Task: estimate the DFT (r2SCAN) result for YScTe2Se2 [P21] (temperature: 300).
Answer: lattice thermal conductivity along the most conductive direction at room temperature (BTE, r2SCAN) 1.02 W m⁻¹ K⁻¹, isotope-pure κph at room temperature, averaged over directions (BTE, r2SCAN) 0.79 W m⁻¹ K⁻¹, 4ph scattering rate Γ_4ph normalised by the total rate for heat-carrying modes at room temperature (BTE with r2SCAN force constants) 9.7 %, Λ50 at room temperature (phonon BTE, r2SCAN) 4.6 nm, κph,a (300 K, r2SCAN BTE) 0.81 W m⁻¹ K⁻¹ and lattice thermal conductivity along the b axis at room temperature (BTE, r2SCAN) 0.56 W m⁻¹ K⁻¹

Q: What does DFT (r2SCAN) give for In₁₀ZnCs₈ [#126] (temperature: 300)?
A: The lattice thermal conductivity along the most conductive direction at room temperature (BTE, r2SCAN) is 0.25 W m⁻¹ K⁻¹, the isotope-pure κph at room temperature, averaged over directions (BTE, r2SCAN) is 0.24 W m⁻¹ K⁻¹, the 4ph scattering rate Γ_4ph normalised by the total rate for heat-carrying modes at room temperature (BTE with r2SCAN force constants) is 9.1 %, the Λ50 at room temperature (phonon BTE, r2SCAN) is 18.1 nm, the κph,a (300 K, r2SCAN BTE) is 0.25 W m⁻¹ K⁻¹ and the lattice thermal conductivity along the b axis at room temperature (BTE, r2SCAN) is 0.25 W m⁻¹ K⁻¹.